Q: What does RPBE ΔSCF on r2SCAN+rVV10 geometries give for an N atom (in C8H22MoN4; bonded to 2 C and Mo, and to W of the surface; N-C 1.44 to 1.46 Å, N-Mo 2.29 Å, N-surface W 2.14 Å; one of 2 alike) of reacted Mo(NMe2)4 (split into C8H22MoN4 (on W) and 2 × H (on W)) on clean W(110) (at a coverage of 0.88/nm²) (remark: its lab check passed, but had no case like this; other products may be lower)?
A: The N 1s BE (vs. E_F, one-point calibration to experiment) is 398.02 eV.

Task: estimate the PBEsol ΔSCF on r2SCAN+rVV10 geometries result for an N atom (in a molecule with no bond to the surface; bonded to H, N and C; donating an H bond to O) of intact adsorbed benzotriazole on α-cristobalite SiO₂(101) surface with 4.9 single silanol groups per nm² (at a coverage of 0.61/nm²) (remark: its lab check passed, but had no case like this).
Answer: BE(N 1s) relative to E_vac of the surface prior to adsorption (single-line experimental calibration) 406.76 eV

Task: estimate the HSE06 ΔSCF on r2SCAN+rVV10 geometries result for a surface N atom (bonded to 2 H and Al; accepting 3 H bonds from N, donating an H bond to N; level with the adsorbate-free surface's top heavy atom) beside reacted HF (split into F (on Al) and H (on N)) on NH₂/NH₃-terminated AlN(0001) (3:1, one adsorbate on each top Al atom) (at a coverage of 1.00/nm²) (remark: its lab check passed, but had no case like this; the slab has an unscreened polarization field; the slab's own field lowers the top's lines by roughly 0.55 eV against the substrate's; other products may be lower).
Answer: BE(N 1s) relative to E_vac of the surface prior to adsorption (single-line experimental calibration) 401.19 eV and N 1s binding energy shift relative to the substrate peak 0.43 eV

Task: estimate the RPBE ΔSCF on r2SCAN+rVV10 geometries result for an N atom (in C2H6N; bonded to 2 C, and to Al and Ru of the surface) of reacted Sn(NMe2)4 (split into C6H18N3Sn (on Al and Ru) and C2H6N (on Al and Ru)) on bare RuAl(110) (coverage 1.00 per nm²) (remark: its lab check passed, but had no case like this; other products may be lower).
Answer: N 1s BE (vs. E_F, one-point calibration to experiment) 398.22 eV

Q: What does r2SCAN ΔSCF on r2SCAN+rVV10 geometries give for an N atom (in C7H11HfN; bonded to 2 C and Hf, and to Hf of the surface) of the adsorbed product of the step O-H* + O-Hf(C5H5)(NMe2)2* → (O)2Hf(C5H5)(NMe2)* + HNMe2 (earlier: HfCp(NMe2)3 binds at O-H and loses NMe2 as HNMe2) on hydroxyl-covered monoclinic HfO₂(1̄11) with OH densities of 2.3 nm⁻² (terminal) and 2.3 nm⁻² (bridging) (at a coverage of 0.76/nm²) (remark: its lab check passed, but had no case like this; the product may have lower forms)?
A: The BE(N 1s) relative to E_vac of the surface prior to adsorption (single-line experimental calibration) is 403.08 eV.

Q: What does HSE06 ΔSCF on r2SCAN+rVV10 geometries give for an N atom (bonded to 2 C and Sn; accepting an H bond from O) of intact adsorbed Sn(NMe2)4 on amorphous InGaZnO₄ bearing 6.9 OH groups per square nanometer (at a coverage of 0.86/nm²) (remark: its lab check passed, but had no case like this; one small patch, and a learned potential made the glass; the surface is metastable, as it has a lower form; at best metastable, as a reacted form is lower)?
A: The BE(N 1s) relative to E_vac of the surface prior to adsorption (single-line experimental calibration) is 403.62 eV.

Task: estimate the PBEsol ΔSCF on r2SCAN+rVV10 geometries result for an N atom (in C5H15N2Si; bonded to 2 C and Si; one of 2 alike) of the adsorbed product of the step N-H* + SiMe2(NMe2)2 → N-SiMe(NMe2)2* + CH4 on (0001) surface of β-Si₃N₄ with NH₂ and NH coverages of 6.0 and 6.0 nm⁻² (at a coverage of 0.67/nm²) (remark: its lab check passed, but had no case like this; the product may have lower forms).
Answer: BE(N 1s) relative to E_vac of the surface prior to adsorption (single-line experimental calibration) 402.62 eV and N 1s binding energy shift relative to the substrate peak 2.07 eV

Q: What does r2SCAN ΔSCF on r2SCAN+rVV10 geometries give for a surface N atom (bonded to 5 Ti, and to Zr of the adsorbate; 0.1 Å above the adsorbate-free surface's top heavy atom) beside intact adsorbed Zr(NMe2)4 on pristine TiN (100) facet (at a coverage of 0.86/nm²) (remark: its lab check passed, but had no case like this)?
A: The N 1s BE (vs. E_F, one-point calibration to experiment) is 397.19 eV, the N 1s binding energy shift relative to the substrate peak is -0.03 eV, the initial-state N 1s chemical shift referenced to the substrate signal is 0.01 eV and the final-state (screening) contribution to the N 1s binding energy shift from the substrate line is -0.04 eV.

Task: estimate the r2SCAN ΔSCF on r2SCAN+rVV10 geometries result for an N atom (bonded to 2 H and C, and to Ru of the surface; donating 2 H bonds to O) of intact adsorbed tBuNH2 on Ru(0001), with a quarter layer of O in hcp hollows (2×2) (coverage 0.99 per nm²) (remark: its lab check passed, but had no case like this).
Answer: N 1s BE (vs. E_F, one-point calibration to experiment) 399.21 eV

Q: What does r2SCAN ΔSCF on r2SCAN+rVV10 geometries give for an N atom (in C6H18HfN3; bonded to 2 C and Hf, and to Mo of the surface; one of 2 alike) of the adsorbed product of the step Hf(NMe2)4 → Hf(NMe2)3* + NMe2* on bare Mo(110) (coverage 0.89 per nm²) (remark: its lab check passed, but had no case like this; the product may have lower forms)?
A: The N 1s BE (vs. E_F, one-point calibration to experiment) is 398.67 eV.

Q: What does RPBE ΔSCF on r2SCAN+rVV10 geometries give for an N atom (in C6H18N3Si; bonded to 2 C and Si) of reacted SiH(NMe2)3 (split into C6H18N3Si (on Rh) and H (on Rh)) on clean Rh(111) (at a coverage of 1.01/nm²) (remark: its lab check passed, but had no case like this; other products may be lower; the hole is probably overscreened in this small cell)?
A: The N 1s BE (vs. E_F, one-point calibration to experiment) is 398.37 eV.

Task: estimate the RPBE ΔSCF on r2SCAN+rVV10 geometries result for an N atom (bonded to 2 O) of intact adsorbed NO2 on clean Cu(111) (at a coverage of 1.14/nm²).
Answer: N 1s BE (vs. E_F, one-point calibration to experiment) 400.47 eV

Q: What does r2SCAN ΔSCF on r2SCAN+rVV10 geometries give for an N atom (in H7NSi3; bonded to 3 Si, and to Si of the surface) of reacted trisilylamine (split into H7NSi3 (on Co and Si), H (on Co) and H (on Co and Si)) on clean CoSi₂(111) surface with Si–Co–Si trilayer termination (at a coverage of 0.91/nm²) (remark: its lab check passed, but had no case like this; other products may be lower)?
A: The N 1s BE (vs. E_F, one-point calibration to experiment) is 397.97 eV.

Q: What does PBEsol ΔSCF on r2SCAN+rVV10 geometries give for an N atom (in C4H12NSi; bonded to 2 C and Si; accepting an H bond from O) of the adsorbed product of the step O-H* + SiMe2(NMe2)2 → O-SiMe2(NMe2)* + HNMe2 on surface-hydroxylated (0001) α-Al₂O₃ (areal density of bridging OH = 15.3 nm⁻²) (at a coverage of 0.73/nm²) (remark: its lab check passed, but had no case like this; the product may have lower forms)?
A: The BE(N 1s) relative to E_vac of the surface prior to adsorption (single-line experimental calibration) is 403.10 eV.

Task: estimate the PBEsol ΔSCF on r2SCAN+rVV10 geometries result for an N atom (bonded to 2 C and Mg; one of 4 alike) of gaseous bis(N,N'-diisopropylacetamidinato)magnesium (Mg(iPr-amd)2) (isolated molecule) (remark: its lab check passed, but lacked some of these elements).
Answer: N 1s XPS binding energy on the vacuum scale with single-line experimental calibration 402.76 eV and N 1s CLS relative to N coordinated to 3 H in an isolated NH₃ molecule -2.76 eV